{"formula": "manganese nickel nitride (Mn3NiN)", "sg": "Pm-3m, No. 221", "xc": "r²SCAN", "density of states within about 0.2 eV of the Fermi level [states/eV per atom]": 0.482, "spin polarisation near the Fermi level [%]": 2.62}
{"formula": "VReSTe3", "sg": "P3m1, No. 156", "case": "under 3 GPa pressure", "xc": "PBE+D3(BJ)", "density of states within about 0.2 eV of the Fermi level [states/eV per atom]": 0.652}
{"formula": "RuPt2Ni", "sg": "P4/mmm, No. 123", "case": "-2.4% uniaxial strain parallel to [110]", "xc": "GGA-PBEsol", "density of states within about 0.2 eV of the Fermi level [states/eV per atom]": 1.487, "energy relative to the unstrained cell [meV/atom]": 11.31, "uniaxial stress, positive in tension [GPa]": -11.41}
{"formula": "B2 IrAl", "sg": "Pm-3m, No. 221", "xc": "WC", "remark": "doubtful", "density of states within about 0.2 eV of the Fermi level [states/eV per atom]": 0.274}
{"formula": "ZrTiP2Cl2", "case": "sheet, +2% biaxial strain in its plane", "xc": "LDA", "density of states within about 0.2 eV of the Fermi level [states/eV per atom]": 0.109}
{"formula": "NaSrTa2O6", "sg": "Cmmm, No. 65", "case": "-2% isotropic strain within the (001) plane", "xc": "LAK", "density of states within about 0.2 eV of the Fermi level [states/eV per atom]": 0.186, "energy relative to the unstrained cell [meV/atom]": 9.507, "mean in-plane stress, positive in tension [GPa]": -5.713}
{"formula": "B2 MgRh", "xc": "GGA-PBEsol", "density of states within about 0.2 eV of the Fermi level [states/eV per atom]": 0.625, "mean Fermi velocity [10⁵ m/s]": 5.983, "shear modulus (Hill average) [GPa]": 62.74, "Young's modulus (Hill average) [GPa]": 162.0, "elastic constant C11 [GPa]": 185.5, "elastic constant C12 [GPa]": 101.2}
{"formula": "ZrMoC2", "sg": "P4/mmm, No. 123", "case": "+1.5% isotropic strain within the (001) plane", "xc": "r²SCAN", "density of states within about 0.2 eV of the Fermi level [states/eV per atom]": 0.424, "mean Fermi velocity [10⁵ m/s]": 6.388, "mean in-plane stress, positive in tension [GPa]": 9.087}
{"formula": "Ti3AlN4", "sg": "Pm-3m, No. 221", "xc": "LDA", "density of states within about 0.2 eV of the Fermi level [states/eV per atom]": 0.384}
{"formula": "Ag2MnSnS4", "sg": "I-42m, No. 121", "xc": "GGA-PBEsol", "remark": "doubtful", "density of states within about 0.2 eV of the Fermi level [states/eV per atom]": 0.099, "spin polarisation near the Fermi level [%]": 22.83}
{"formula": "MoOsHgZn", "sg": "P4mm", "case": "at 8 GPa", "xc": "GGA-PBE", "density of states within about 0.2 eV of the Fermi level [states/eV per atom]": 0.722, "mean Fermi velocity [10⁵ m/s]": 4.584}
{"formula": "SnGe6Si", "sg": "Cm, No. 8", "case": "-1.5% isotropic strain within the (001) plane", "xc": "GGA-PBEsol", "density of states within about 0.2 eV of the Fermi level [states/eV per atom]": 0.046, "energy relative to the unstrained cell [meV/atom]": 4.695, "mean in-plane stress, positive in tension [GPa]": -2.081}